Calculated properties

[DFT-r2SCAN] Tl₂ZnSnF₆ (R3̄, rhombohedral): energy separation between the two highest valence bands = 1.79 eV
[DFT-r2SCAN] LiLaF₄ (I4₁/a, tetragonal): La 5d orbital occupancy per atom = 0.9, band center ε_5d − E_VBM of occupied La states = -1.71 eV, La 4f orbital occupancy per atom = 0.2, band center ε_4f − E_VBM of occupied La states = -0.96 eV, F 2p orbital occupancy per atom = 5.6, band center ε_2p − E_VBM of occupied F states = -0.97 eV